First-principles data

Task: estimate the PET-OMat-S (machine-learned potential) result for Co₂₅Pb₂ in Immm, orthorhombic (near configuration).
Answer: energy of the pair relative to the two isolated defects 0.450 eV

Q: What does PBEsol give for Mg4Co3RhSi2 in Amm2?
A: The density of electronic states g(E) within roughly 0.4 eV on either side of the Fermi level is 0.552 states/eV per atom and the mixing enthalpy with respect to P4/mbm Mg₂Co₂Si and P4/mbm Mg₂Rh₂Si is 7.031 meV/atom.

Task: estimate the MS-PBEl result for a neutral interstitial H atom in In₆Ga in C2/m, monoclinic (In-rich limit, 28-atom supercell) (remark: doubtful: it includes the strain energy of another functional's geometry).
Answer: E_f 0.91 eV

Task: estimate the r2SCAN result for MnIr3 in Pm-3m.
Answer: magnetic moment per atom 0.59 μB/atom

Q: What does PBEsol give for Si2GeN4 in P21/m?
A: The calculated band gap is 3.65 eV.

Task: estimate the PBEsol result for Ag₃PdAu₂Sn₈ in Pm, monoclinic.
Answer: formation energy per atom -0.15 eV atom⁻¹

Q: What does PBEsol give for a (001)-oriented Ag₈In surface in I4/mmm, tetragonal (4.1-Å-thick slab) (remark: doubtful: the k-mesh, or the interpolation on it, may be too coarse)?
A: The WF is 4.45 eV.

Q: What does HSE06 give for Ba3La3YO9 in R3?
A: The mixing enthalpy with respect to R3 Ba₃Y₄O₉ and R3 Ba₃La₄O₉ is 18.05 meV/atom.

Q: What does optB86b-vdW give for a sheet of ZrSnSe4 in P21/m (2 layers)?
A: The E_vac − E_VBM is 6.00 eV.

Task: estimate the HSE06 result for Pd₆Au₅Ag in P2/m, monoclinic (remark: doubtful: it includes the strain energy of another functional's geometry).
Answer: formation energy per atom -0.13 eV atom⁻¹

Task: estimate the HSE06 result for a La-on-Ba substitution in BaSbAs in P2₁/m, monoclinic (sublattice concentration 1/8).
Answer: density of electronic states g(E) within roughly 0.4 eV on either side of the Fermi level 0.221 states/eV per atom

Q: What does HSE06 give for a Mo-on-Zr substitution in ordered Hf₁.₅Zr₀.₅N in P3̄m1, trigonal (sublattice concentration 1/6)?
A: The density of electronic states g(E) within roughly 0.4 eV on either side of the Fermi level is 0.461 states/eV per atom.

Q: What does HSE06 give for Ga substituting for Be in K2SrBe2F8 in R-3m (1 in 8)?
A: The calculated largest gap near E_F is 5.400 eV, the calculated electronic gap between occupied and empty levels is 2.159 eV and the net spin magnetisation per cell is 1 μB.

Task: estimate the PBEsol result for an Ag-on-Zn substitution (site 1 of 3) in TiNi₃Zn₂ in P3̄m1, trigonal (sublattice concentration 1/12).
Answer: density of electronic states g(E) within roughly 0.4 eV on either side of the Fermi level 0.685 states/eV per atom

Q: What does PBEsol give for Li₄SrBi₂ in R3̄m, rhombohedral?
A: The calculated largest gap near E_F is 0.447 eV and the calculated electronic gap between occupied and empty levels is 0.447 eV.

Q: What does r²SCAN+SOC give for Mg4PtSi2 in R-3m?
A: The density of electronic states g(E) within roughly 0.2 eV on either side of the Fermi level is 0.363 states/eV per atom.

Task: estimate the optB88-vdW result for a Pb-on-Sb substitution (site 3 of 3) in Pt₂SnSb₃ in Pm, monoclinic (doped with 4.17% lead).
Answer: density of electronic states g(E) within roughly 0.4 eV on either side of the Fermi level 0.291 states/eV per atom

Q: What does r²SCAN+SOC give for a (110)-oriented Nb₅Se₄ surface in I4/m, tetragonal (13.9-Å-thick slab) (remark: doubtful: it includes the strain energy of another functional's geometry)?
A: The surface formation energy is 0.61 J m-2.

Task: estimate the LDA result for a Zn-on-B substitution in AlBNP in P3m1, trigonal (sublattice concentration 1/9).
Answer: calculated largest gap near E_F 0.876 eV and calculated electronic gap between occupied and empty levels 0.000 eV

Task: estimate the r2SCAN result for a (010)-oriented La₃Ga₃Ge surface in Imm2, orthorhombic (8.8-Å-thick slab).
Answer: average nearest-neighbour interatomic distance 2.787 Å, height difference between the highest and lowest nuclei in the film 6.926 Å and closest atom–atom distance 2.504 Å

Q: What does HSE06 give for a (001)-cut slab of Pd₂Au₄In₃ (≈8-Å-thick layer with the outermost In substituted by Ag, indices in the ordered crystal's lattice basis)?
A: The calculated band gap is 0.00 eV.

Task: estimate the PBEsol result for PtPd₃Ge₂Si₂ in P4mm, tetragonal.
Answer: density of electronic states g(E) within roughly 0.4 eV on either side of the Fermi level 0.275 states/eV per atom

Q: What does r²SCAN+D3(BJ) give for a neutral interstitial H atom in Y₂ScN₃ in Cmc2₁, orthorhombic (36-atom cell, chemical potentials of the pure elements)?
A: The E_f is 1.02 eV.

Task: estimate the r²SCAN+SOC result for HfTaS₂Se₂ in C2/m, monoclinic.
Answer: density of electronic states g(E) within roughly 0.4 eV on either side of the Fermi level 0.365 states/eV per atom